a-InGaZnO4 (low density, 5.24 g/cc), O atom (bonded to 2 Ga and 1 Zn; 3.87 Å from the defect) at an O vacancy holding one H (charge -1; as H on metal; the missing O was bonded to 2 In and 1 Zn; nearest metals In at 1.6 Å, In at 1.8 Å, Zn at 2.2 Å, Zn at 2.6 Å and In at 3.4 Å)
functional: LAK on r²SCAN geometries
remark: such values missed their lab check; a learned potential made the glass; metals trap two of the electrons, and in HSE06 such forms are almost never as stable as charge +1; the sign means little, as η is near 1
C_Q(¹⁷O): -3.68 MHz

amorphous In-Ga-Zn oxide (In:Ga:Zn = 2:1:3), O atom (bonded to 1 Ga and 3 Zn; 2.81 Å from the defect) at an O vacancy (charge +2; the missing O was bonded to 1 In, 1 Ga and 2 Zn; nearest metals Zn at 1.8 Å, In at 2.1 Å, Zn at 2.5 Å, Ga at 2.7 Å and Zn at 3.1 Å)
functional: r²SCAN
remark: such values missed their lab check; a learned potential made the glass; includes a lasting rearrangement of the glass
C_Q(¹⁷O): 2.93 MHz
electric-field-gradient (EFG) asymmetry η: 0.89

amorphous indium gallium zinc oxide with an atomic ratio of In:Ga:Zn = 5:1:3, O atom (neighbours In at 2.07 Å (which has 5 O), In at 2.12 Å (6 O), In at 2.23 Å (5 O), In at 2.28 Å (5 O); 2.43 Å from the defect) at an O vacancy (charge +2; the missing O was bonded to 3 In; nearest metals In at 2.1 Å, In at 2.4 Å, In at 2.5 Å, Ga at 3.1 Å and Zn at 3.5 Å)
functional: LAK on r²SCAN geometries
remark: such values missed their lab check; a learned potential made the glass; the sign means little, as η is near 1
C_Q(¹⁷O): 1.65 MHz
electric-field-gradient (EFG) asymmetry η: 0.64

amorphous In-Ga-Zn oxide (In:Ga:Zn = 2:2:1), O atom (bonded to 3 In and 1 Ga at 1.95 to 2.48 Å), defect-free, quenched sample 7
functional: r²SCAN
remark: such values missed their lab check; a learned potential made the glass
C_Q(¹⁷O): 3.45 MHz
electric-field-gradient (EFG) asymmetry η: 0.53

amorphous In-Ga-Zn oxide (In:Ga:Zn = 2:1:1), O atom (bonded to 2 In, 1 Ga and 1 Zn at 1.85 to 2.38 Å), defect-free, quenched sample 1
functional: r²SCAN with semicore states
remark: such values missed their lab check; a learned potential made the glass
C_Q(¹⁷O): 3.24 MHz

a-InZnO (In:Zn = 1:1), O atom (bonded to 1 In and 2 Zn; 3.92 Å from the defect) at interstitial H (charge +1; as a hydroxyl; nearest metals In at 2.5 Å, In at 2.7 Å, In at 2.7 Å, Zn at 2.8 Å and Zn at 2.9 Å)
functional: HSE06 on r²SCAN geometries
remark: such values missed their lab check; a learned potential made the glass; includes a lasting rearrangement of the glass
C_Q(¹⁷O): 4.61 MHz

amorphous indium gallium zinc oxide with an atomic ratio of In:Ga:Zn = 3:1:2, O atom (bonded to 3 In and 1 Zn at 2.01 to 2.31 Å), quenched sample no. 1, free of defects
functional: r²SCAN
remark: such values missed their lab check; a learned potential made the glass
C_Q(¹⁷O): -2.42 MHz
electric-field-gradient (EFG) asymmetry η: 0.77

amorphous indium gallium zinc oxide with an atomic ratio of In:Ga:Zn = 4:2:3, O atom (bonded to 2 In and 2 Zn; 3.68 Å from the defect) at interstitial H (charge -1; as a hydroxyl; nearest metals Zn at 2.3 Å, Ga at 2.5 Å, Zn at 2.6 Å, In at 2.8 Å and Zn at 2.9 Å)
functional: r²SCAN
remark: such values missed their lab check; a learned potential made the glass; it may ionize in a larger cell; metals trap two of the electrons, and in HSE06 such forms are almost never as stable as charge +1; includes a lasting rearrangement of the glass
C_Q(¹⁷O): -0.91 MHz
electric-field-gradient (EFG) asymmetry η: 0.80

amorphous In-Ga-Zn oxide (In:Ga:Zn = 5:1:6), O atom (bonded to 1 In and 3 Zn; 3.26 Å from the defect) at an O vacancy (charge 0; the missing O was bonded to 1 In and 3 Zn; nearest metals In at 1.5 Å, Zn at 1.5 Å, Zn at 2.4 Å, Zn at 2.9 Å and In at 3.5 Å)
functional: HSE06 on r²SCAN geometries
remark: such values missed their lab check; a learned potential made the glass; it may ionize in a larger cell
C_Q(¹⁷O): 2.49 MHz

amorphous In-Ga-Zn oxide (In:Ga:Zn = 2:1:2), O atom (bonded to 2 In and 2 Zn at 1.94 to 2.22 Å), defect-free, quenched sample 2
functional: r²SCAN
remark: such values missed their lab check; a learned potential made the glass
C_Q(¹⁷O): -3.61 MHz
electric-field-gradient (EFG) asymmetry η: 0.45

amorphous indium gallium zinc oxide with an atomic ratio of In:Ga:Zn = 1:2:1, O atom (bonded to 2 In and 1 Ga; 3.71 Å from the defect) at interstitial H (charge +1; as a hydroxyl; nearest metals In at 2.7 Å, Ga at 2.9 Å, In at 2.9 Å, Ga at 3.2 Å and Ga at 3.3 Å)
functional: HSE06 on r²SCAN geometries
remark: such values missed their lab check; a learned potential made the glass; includes a lasting rearrangement of the glass
C_Q(¹⁷O): 3.86 MHz

amorphous indium gallium zinc oxide with an atomic ratio of In:Ga:Zn = 4:1:1, O atom (bonded to 4 In; to 3 In without the defect; 2.67 Å from the defect) at an O vacancy holding one H (charge +1; as H on metal; the missing O was bonded to 4 In; nearest metals In at 2.0 Å, In at 2.1 Å, In at 2.2 Å, In at 2.8 Å and In at 3.7 Å)
functional: LAK on r²SCAN geometries
remark: such values missed their lab check; a learned potential made the glass
C_Q(¹⁷O): -2.57 MHz

a-InGaO (In:Ga = 3:1), O atom (of a hydroxyl; neighbours Ga at 1.92 Å (which has 4 O), Ga at 2.22 Å (5 O), In at 2.47 Å (4 O); H at 0.969 Å; 0.97 Å from the defect) at interstitial H (charge -1; as a hydroxyl; nearest metals Ga at 2.4 Å, Ga at 2.5 Å, In at 2.7 Å, Ga at 2.8 Å and In at 3.0 Å)
functional: HSE06 on r²SCAN geometries
remark: such values missed their lab check; a learned potential made the glass; it may ionize in a larger cell; metals trap two of the electrons, and in HSE06 such forms are almost never as stable as charge +1; includes a lasting rearrangement of the glass
C_Q(¹⁷O): -6.43 MHz
electric-field-gradient (EFG) asymmetry η: 0.35

amorphous In-Ga-Zn oxide (In:Ga:Zn = 1:1:2), O atom (bonded to 1 In and 2 Zn at 1.90 to 2.14 Å), defect-free, quenched sample 5
functional: r²SCAN
remark: such values missed their lab check; a learned potential made the glass
C_Q(¹⁷O): 3.78 MHz
electric-field-gradient (EFG) asymmetry η: 0.49

a-InZnO (In:Zn = 1:3), O atom (bonded to 1 In and 3 Zn; 3.47 Å from the defect) at interstitial H (charge -1; as a hydroxyl; nearest metals In at 2.4 Å, Zn at 2.5 Å, Zn at 2.6 Å, Zn at 2.8 Å and Zn at 2.9 Å)
functional: HSE06 on r²SCAN geometries
remark: such values missed their lab check; a learned potential made the glass; it may ionize in a larger cell; metals trap two of the electrons, and in HSE06 such forms are almost never as stable as charge +1; includes a lasting rearrangement of the glass; the sign means little, as η is near 1
C_Q(¹⁷O): -3.45 MHz